Calculated properties

crystal & symmetry & system & method & nitrogen-14 hyperfine interaction tensor eigenvalue closest to zero [MHz] & intermediate-magnitude principal value of the ¹⁴N hyperfine tensor [MHz] & A(¹⁴N) principal value (largest in magnitude) [MHz] & core spin-polarisation contribution to the ¹⁴N Fermi contact term [MHz] \\
\hline
aluminum nitride (AlN) & - & S$_{\mathrm{N}}$–Ga$_{\mathrm{Al}}$, charge 0, spin 1/2, about Cs symmetry, nucleus: N with 3 Al at 1.86 to 1.88 Å and 1 Ga at 1.97 Å, 1.97 Å from the atom with the most spin & HSE06 & 36.3 & 36.6 & 44.6 & -1.96 \\
gallium(III) nitride (GaN) & - & Sn$_{\mathrm{Ga}}$–Fe$_{\mathrm{Ga}}$, charge +1, spin 5/2, about Cs symmetry, nucleus: N with 2 Ga at 1.96 Å, 1 Fe at 1.99 Å and 1 Sn at 2.04 Å, 1.99 Å from the atom with the most spin & HSE06 & 4.24 & 4.44 & 7.24 & -1.26 \\
beta-Si3N4 & P63/m & Al on Si's site next to Hf on Si's site, charge 0, spin 1/2, about Cs symmetry, nucleus: N with 1 Si at 1.72 Å, 1 Al at 1.86 Å and 1 Hf at 2.02 Å, with the most spin & HSE06 & -13.1 & -13.6 & 86.7 & -33.1 \\
cubic boron nitride (BN) & F$\bar{4}$3m, no. 216 & Mg$_{\mathrm{B}}$ defect, charge 0, spin 1/2, about C3v symmetry, nucleus: N with 3 B at 1.53 Å and 1 Mg at 1.87 Å, with the most spin & HSE06 & -3.34 & -3.34 & 71.0 & -24.8 \\